DFT results

copper [#225], In_Cu–Pd_Cu defect pair, 108-site cell, d_pair = 2.63 Å, site-to-site distance 2.53 Å, 4 host neighbors in common by r2SCAN -> minimum Pd-Cu distance 2.53 angstrom, displacement of Pd from the ideal lattice site 0.06 angstrom